Computed values

TiSe2–1L GeS interface; r2SCAN+rVV10 with HSE06 band edges (remark: this method failed a lab check: a barrier's change between two contacts, against spectra); Φ_Bn: 2.06 eV; Φ_Bp: 0.338 eV
YSi2(001) [I4_1/amd] contact to TmOI(001) [P4/nmm]; r2SCAN+rVV10 with HSE06 band edges (remark: this method failed a lab check: a barrier's change between two metals on one substrate; 4f levels left out); Φ_Bn: 1.59 eV; Φ_Bp: 2.42 eV
Pt3Ge(112) [I4/mcm] contact to ZnGeAs2(110) [I-42d]; r2SCAN+rVV10 with HSE06 band edges (remark: this method failed a lab check: a barrier's change between two metals on one substrate); Φ_Bn: 0.596 eV; Φ_Bp: 0.425 eV
PrH2(110) [Fm-3m] contact to BaSrTi2O6(100) [I4mm] [perovskite (110)]; r2SCAN+rVV10 with HSE06 band edges (remark: this method failed a lab check: a barrier's change between two metals on one substrate; 4f levels left out); Φ_Bn: 0.0345 eV; Φ_Bp: 3.27 eV
HfIr3(100) [Pm-3m] contact to Lu2Si2O7(110) [C2/m]; r2SCAN+rVV10 with HSE06 band edges (remark: this method failed a lab check: a barrier's change between two metals on one substrate); Φ_Bn: 1.99 eV; Φ_Bp: 4.73 eV
Fm-3m Pt(100) on I41/a SrMoO4(001); r2SCAN+rVV10 with HSE06 band edges (remark: this method failed a lab check: a barrier's change between two metals on one substrate); Φ_Bn: 1.39 eV; Φ_Bp: 3.80 eV
P63/mmc Nd(0001) on R-3m RbTmS2(10-14); r2SCAN+rVV10 with HSE06 band edges (remark: this method failed a lab check: a barrier's change between two metals on one substrate; 4f levels left out); Φ_Bn: 0.275 eV; Φ_Bp: 2.91 eV
YSi2(10-10) [P6/mmm] contact to GaAs(110) [F-43m], fit 4; r2SCAN+rVV10 with HSE06 band edges (remark: this method failed a lab check: a barrier's change between two metals on one substrate); Φ_Bn: 0.399 eV; Φ_Bp: 0.906 eV
Nb3Pt(100) [Pm-3n] contact to Sb2S3(100) [Pnma]; r2SCAN+rVV10 with HSE06 band edges (remark: this method failed a lab check: a barrier's change between two metals on one substrate); Φ_Bn: 0.621 eV; Φ_Bp: 1.16 eV
Y2BiO2(101) [I4/mmm] contact to AlGaN2(100) [Pmc2_1] [wurtzite (11-20)]; r2SCAN+rVV10 with HSE06 band edges (remark: this method failed a lab check: a barrier's change between two metals on one substrate); Φ_Bn: 1.12 eV; Φ_Bp: 3.26 eV
PdSb2(100) [Pa-3] contact to AgInO2(01-12) [R-3m]; r2SCAN+rVV10 with HSE06 band edges (remark: this method failed a lab check: a barrier's change between two metals on one substrate); Φ_Bn: 0.120 eV; Φ_Bp: 1.50 eV
LaSb(100) [Fm-3m] contact to BaS(100) [Fm-3m]; r2SCAN+rVV10 with HSE06 band edges (remark: this method failed a lab check: a barrier's change between two metals on one substrate); Φ_Bn: 0.423 eV; Φ_Bp: 2.64 eV